DFT results

We ran r²SCAN on HSE06 geometries on a substitutional barium impurity at the hafnium site adjacent to a substitutional fluorine impurity at the oxygen site (Ba_Hf–F_O) in baddeleyite-type HfO₂ (charge 0, spin 1/2, on the O site with 3 Hf at a mean 2.08 Å, about C1 symmetry, nucleus: O with 3 Hf at 2.00 to 2.88 Å, 1 O at 2.04 Å and 1 Ba at 2.45 Å, 2.04 Å from the atom with the most spin) (remark: this charge is never the stable one) and found that its electric quadrupole interaction constant eQV_zz/h of O-17 is -6.01 MHz and its Voronoi atomic spin population ρ is 0.420 electrons.
We ran r²SCAN on HSE06 geometries on a substitutional ruthenium impurity at the aluminum site (Ru_Al) in α-Al₂O₃ (charge 0, spin 1/2, about C3 symmetry, nucleus: O with 4 Al at 1.84 to 1.98 Å, 3.84 Å from the atom with the most spin, mean of 3 alike) and found that its electric quadrupole interaction constant eQV_zz/h of O-17 is 2.18 MHz and its Voronoi atomic spin population ρ is 0.002 electrons.
We ran r²SCAN on HSE06 geometries on a substitutional hafnium impurity at the zirconium site adjacent to a substitutional niobium impurity at the zirconium site (Hf_Zr–Nb_Zr) in monoclinic ZrO₂ (P2₁/c, #14) (charge -1, spin 1, about C1 symmetry, nucleus: O with 3 Zr at 2.14 to 2.22 Å and 1 Nb at 2.27 Å, 2.27 Å from the atom with the most spin) and found that its electric quadrupole interaction constant eQV_zz/h of O-17 is -1.19 MHz and its Voronoi atomic spin population ρ is 0.045 electrons.
We ran r²SCAN on HSE06 geometries on a substitutional aluminum impurity at the hafnium site adjacent to a substitutional nitrogen impurity at the oxygen site (Al_Hf–N_O) in ordered Hf₀.₅Zr₀.₅O₂ (Pc, #7) (polar orthorhombic phase, Hf and Zr in alternate (001) planes, charge -1, spin 1/2, on the O site with 2 Hf and 1 Zr at a mean 2.11 Å, about C1 symmetry, nucleus: O with 2 Hf at 2.02 to 2.16 Å and 1 Zr at 2.16 Å, 2.69 Å from the atom with the most spin) (remark: this charge is never the stable one) and found that its electric quadrupole interaction constant eQV_zz/h of O-17 is 1.41 MHz and its Voronoi atomic spin population ρ is 0.047 electrons.